Calculated properties

[TiO(C₄H₆O₆)(H₂O)₄]2+ (solvent: water), distorted octahedral, singlet, ligand bound by 1 carboxyl O, protonated at alcohol O ×2 and carboxyl O ×2; ligand, in any protonation state: L-tartrate
functional: ωB97M-V/SMD//B3LYP-D4 with no outer waters
ligand carboxyl O–Ti Wiberg bond order: 0.14
Wiberg bond index (WBI) of the Ti–oxo bond: 2.12
lowest Ti–O(H2O) WBI: 0.38
largest Wiberg index between titanium and any aqua ligand: 0.43